We ran HSE06 on regular In-O bonding site near the all-amorphous interface of Al2O3 on InGaZn4O7 (2.0 Å into the amorphous InGaZn4O7 from interface 2, total charge 0, reaction: In-O + H2 → In-H + H-O) (remark: one path at one site in one model; not checked against measurements) and found that its initial-state energy on the reaction path, measured from the bare neutral site and isolated H2 is 0.63 eV, its transition-state energy relative to the isolated neutral site and gas-phase H2 is 1.29 eV and its EFS relative to neutral site + H2(g) is 0.65 eV.
We ran r2SCAN on regular Al-O bonding site near the all-amorphous interface of Al2O3 on In3GaZn2O8 (2.8 Å into the amorphous Al2O3 from interface 2, total charge 0, reaction: Al-O + H2 → Al-H + H-O) (remark: one path at one site in one model; not checked against measurements) and found that its initial-state energy on the reaction path, measured from the bare neutral site and isolated H2 is 1.40 eV and its transition-state energy relative to the isolated neutral site and gas-phase H2 is 1.99 eV.
We ran r²SCAN+rVV10 on a regular Zn–O bond near the a-SiO2/a-InGaZnO4 interface (model 2) (0.1 Å into the amorphous SiO2 from interface 1, total charge 0, reaction: Zn-O + H2 → Zn-H + H-O) (remark: one path at one site in one model; may include a change elsewhere in the stack; not checked against measurements) and found that its initial-state energy on the reaction path, measured from the bare neutral site and isolated H2 is 0.04 eV, its transition-state energy relative to the isolated neutral site and gas-phase H2 is 1.51 eV and its EFS relative to neutral site + H2(g) is 0.22 eV.
We ran HISS on regular Al-O bonding site near the all-amorphous interface of Al2O3 on InGa3Zn2O8 (1.9 Å into the amorphous Al2O3 from interface 1, total charge 0, reaction: Al-O + H2 → Al-H + H-O) (remark: one path at one site in one model; not checked against measurements) and found that its initial-state energy on the reaction path, measured from the bare neutral site and isolated H2 is 1.69 eV, its transition-state energy relative to the isolated neutral site and gas-phase H2 is 2.59 eV and its EFS relative to neutral site + H2(g) is 2.46 eV.